Zr3Ga4 [Cmcm, orthorhombic]
functional: r2SCAN
ε″ (interband, 3 eV): 15
ε″ (interband, 5 eV): 14

Ca2YScSe4 [P2/m]
functional: r2SCAN
ε″ (interband, 0.5 eV): 1.5
ε″ (interband, 0.75 eV): 1.0
ε″ (interband, 1 eV): 2.9
ε″ (interband, 1.25 eV): 6.0
ε″ (interband, 1.5 eV): 3.4
ε″ (interband, 2 eV): 1.7

BaMg4In8 [I4/mmm, tetragonal]
functional: r2SCAN
ε″ (interband, 0.5 eV): 124
ε″ (interband, 0.75 eV): 79
ε″ (interband, 1 eV): 50
ε″ (interband, 1.25 eV): 37
ε″ (interband, 1.5 eV): 29
ε″ (interband, 2 eV): 26

Tm3Ni6Si2 [Im-3m, cubic]
functional: r2SCAN
ε″ (interband, 0.5 eV): 88
ε″ (interband, 0.75 eV): 63
ε″ (interband, 1 eV): 29
ε″ (interband, 1.25 eV): 21
ε″ (interband, 1.5 eV): 32
ε″ (interband, 2 eV): 28

SrIrPd2Al4 [R-3m]
functional: r2SCAN
ε″ (interband, 0.5 eV): 21
ε″ (interband, 0.75 eV): 29
ε″ (interband, 1 eV): 17
ε″ (interband, 1.25 eV): 16
ε″ (interband, 1.5 eV): 24
ε″ (interband, 2 eV): 12

Mg9In2Sn [P4/mmm, tetragonal]
functional: r2SCAN
ε″ (interband, 0.5 eV): 49
ε″ (interband, 0.75 eV): 21
ε″ (interband, 1 eV): 41
ε″ (interband, 1.25 eV): 49
ε″ (interband, 1.5 eV): 38
ε″ (interband, 2 eV): 23

WB2 (tungsten diboride) [R-3m, rhombohedral]
functional: r2SCAN
ε″ (interband, 3 eV): 16
ε″ (interband, 5 eV): 10

La6Rh2IrTe3 [C2/m]
functional: r²SCAN+rVV10
ε″ (interband, 3 eV): 14
ε″ (interband, 5 eV): 9.5